DFT results

[HSE06 on r2SCAN geometries] InGaZnO4 (amorphous, low density, 5.24 g/cm³), Zn atom (bonded to 4 O; 3.02 Å from the defect) at an O vacancy holding one H (charge +1; as H on metal; the missing O was bonded to 2 Ga and 1 Zn; nearest metals Ga at 1.8 Å, Ga at 1.9 Å, Zn at 2.6 Å, Zn at 3.0 Å and Zn at 3.2 Å) (remark: such values missed their lab check; a learned potential made the glass; the sign means little, as η is near 1): ⁶⁷Zn quadrupolar coupling constant C_Q = -19.4 MHz
[r²SCAN] amorphous oxide with a metal composition of In:Ga:Zn = 1:1:2, Zn atom (bonded to 4 O; 3.31 Å from the defect) at interstitial H (charge -1; as a hydroxyl; nearest metals Zn at 2.5 Å, Zn at 2.5 Å, Zn at 2.6 Å, Ga at 2.7 Å and In at 2.8 Å) (remark: such values missed their lab check; a learned potential made the glass; metals trap two of the electrons, and in HSE06 such forms are almost never as stable as charge +1; includes a lasting rearrangement of the glass): ⁶⁷Zn quadrupolar coupling constant C_Q = 22.1 MHz, quadrupolar asymmetry parameter ηQ = 0.78
[LAK on r2SCAN geometries] amorphous In-Zn oxide (In:Zn = 1:3), Zn atom (bonded to 4 O; to 5 O without the defect; 2.33 Å from the defect) at interstitial H (charge -1; as a hydroxyl; nearest metals Zn at 2.2 Å, Zn at 2.3 Å, Zn at 2.4 Å, Zn at 2.6 Å and In at 2.8 Å) (remark: such values missed their lab check; a learned potential made the glass; it may ionize in a larger cell; metals trap two of the electrons, and in HSE06 such forms are almost never as stable as charge +1): ⁶⁷Zn quadrupolar coupling constant C_Q = 15.4 MHz
[r²SCAN] amorphous oxide with a metal composition of In:Ga:Zn = 3:1:2, Zn atom (bonded to 4 O; 3.12 Å from the defect) at interstitial H (charge -1; as H on metal; nearest metals Zn at 1.8 Å, In at 1.9 Å, In at 2.8 Å, Zn at 3.1 Å and Ga at 3.3 Å) (remark: such values missed their lab check; a learned potential made the glass; usually not the lowest form at this charge): ⁶⁷Zn quadrupolar coupling constant C_Q = -15.5 MHz, quadrupolar asymmetry parameter ηQ = 0.64
[LAK on r2SCAN geometries] amorphous Ga-Zn mixed oxide with a molar Ga-to-Zn ratio of 1:5, Zn atom (bonded to 4 O; 2.51 Å from the defect) (the higher in coupling of 2 such) at interstitial H (charge -1; as a hydroxyl; nearest metals Zn at 2.5 Å, Zn at 2.5 Å, Zn at 2.6 Å, Zn at 2.6 Å and Zn at 3.1 Å) (remark: such values missed their lab check; a learned potential made the glass; metals trap two of the electrons, and in HSE06 such forms are almost never as stable as charge +1; includes a lasting rearrangement of the glass; the sign means little, as η is near 1): ⁶⁷Zn quadrupolar coupling constant C_Q = 26.4 MHz
[HSE06 on r2SCAN geometries] amorphous oxide with a metal composition of In:Ga:Zn = 5:1:6, Zn atom (bonded to 5 O; 3.82 Å from the defect) at an O vacancy holding two H (charge 0; as two H on metals; the missing O was bonded to 2 In and 1 Ga; nearest metals Ga at 1.8 Å, In at 2.1 Å, Zn at 3.0 Å, In at 3.2 Å and Zn at 3.4 Å) (remark: such values missed their lab check; a learned potential made the glass; includes a lasting rearrangement of the glass; the sign means little, as η is near 1): ⁶⁷Zn quadrupolar coupling constant C_Q = -11.4 MHz
[HSE06 on r2SCAN geometries] amorphous oxide with a metal composition of In:Ga:Zn = 1:1:4, Zn atom (bonded to 4 O; to 5 O without the defect; 2.45 Å from the defect) at an O vacancy holding one H (charge -1; as H on metal; the missing O was bonded to 1 In and 3 Zn; nearest metals Ga at 1.5 Å, In at 1.8 Å, Zn at 2.5 Å, Zn at 2.6 Å and Zn at 3.3 Å) (remark: such values missed their lab check; a learned potential made the glass; metals trap two of the electrons, and in HSE06 such forms are almost never as stable as charge +1): ⁶⁷Zn quadrupolar coupling constant C_Q = 29.5 MHz